With DFT-PBEsol, we obtain for Rh3AgCu2Al2 (Pmmm) an elastic Debye temperature of 404.3 K.
With DFT-r2SCAN, we obtain for Hf₃Zr₂In₃ (No. 71) an elastic Debye temperature of 260.3 K.